First-principles data

With PBEsol, we obtain for the band of the Si-O stretch of OH bonded to Si (mixed with the bend of OH bonded to Si; motion of the slab's own bonds; 7 modes per cell) at the reacting site before the step O-H* + Si(nPr)(OMe)3 → O-Si(OMe)3* + C3H8 on Q³ α-cristobalite SiO2(101) surface (4.9 SiOH nm⁻²) (1.6 nm² cell) (remark: not checked against measurements) an infrared intensity I_⊥ (per cell, field perpendicular to the surface plane) of 470 km/mol. With r2SCAN+rVV10, we obtain for the band of the bend of SiH bonded to three Si (4 modes per cell) beside the reacting site before the step Ge2H6(g) → GeH3* + GeH3* (at two bonded surface atoms (bare Si and bare Ge)) on H-terminated Si(110) (apart from the reaction site) (1.3 nm² cell) (remark: not checked against measurements) an infrared intensity I_⊥ (per cell, field perpendicular to the surface plane) of 2.3 km/mol. Calculations on the band of the rock of NH2 bonded to Hf (one mode per cell) at the reacting site after the step N-HfCl2(NH2)* + NH3 → N-HfCl(NH2)2* + HCl (earlier: HfCl4 binds at N-H and loses Cl as HCl, then NH3 replaces the grafted group's Cl with NH2, releasing HCl) on β-Si3N4(0001) with 6.0 NH2 and 6.0 NH per nm² (1.5 nm² cell) with PBEsol (remark: not checked against measurements; the product may have lower forms; less sure, as it couples to atoms that were held) yield an infrared intensity I_⊥ (per cell, field perpendicular to the surface plane) of 2.0 km/mol.